Simulation summary

CSe2 (Cmce, #64)
functional: r2SCAN+D3(BJ)
lowest optical phonon frequency at Γ (imaginary shown as negative): 31.42 cm⁻¹

Tl3AsS3 (R3m, #160)
functional: DFT-PBEsol
lowest optical phonon frequency at Γ (imaginary shown as negative): 23.88 cm⁻¹

Ta2TiSiC4 (P3m1, #156)
functional: DFT-HSE06
lowest optical phonon frequency at Γ (imaginary shown as negative): 72.77 cm⁻¹

FeCoPb (P63/mmc)
functional: PET-OMat-S (machine-learned potential)
lowest optical phonon frequency at Γ (imaginary shown as negative): 30.99 cm⁻¹

Pd2AuSn (P4/mmm, #123)
functional: MACE-MPA-0 (machine-learned potential)
lowest optical phonon frequency at Γ (imaginary shown as negative): 49.11 cm⁻¹

Li2HfF6 (P-31m, #162), at 3 GPa
functional: DFT-PBEsol
lowest optical phonon frequency at Γ (imaginary shown as negative): 147.1 cm⁻¹
average ε∞: 2.369
directionally averaged long-wavelength refractive index: 1.539
double refraction (ne − no): 0.006

LaPd2Zn2 (I4/mmm, #139)
functional: DFT-PBEsol
lowest optical phonon frequency at Γ (imaginary shown as negative): 68.87 cm⁻¹

FeCoMn (Pnma, #62)
functional: PET-OMat-S (machine-learned potential)
lowest optical phonon frequency at Γ (imaginary shown as negative): 145.3 cm⁻¹

HgMg3S3Te (R3m, #160)
functional: PET-MAD-S 1.6 (machine-learned potential)
lowest optical phonon frequency at Γ (imaginary shown as negative): 30.31 cm⁻¹

Y2IrCo3 (R-3m, #166)
functional: PET-OMat-S (machine-learned potential)
lowest optical phonon frequency at Γ (imaginary shown as negative): 90.09 cm⁻¹

MgAg4P2 (P42/mnm, #136)
functional: MACE-MPA-0 (machine-learned potential)
lowest optical phonon frequency at Γ (imaginary shown as negative): -78.31 cm⁻¹

CaCoAuSi2 (I-4m2, #119)
functional: DFT-PBEsol
lowest optical phonon frequency at Γ (imaginary shown as negative): 126.6 cm⁻¹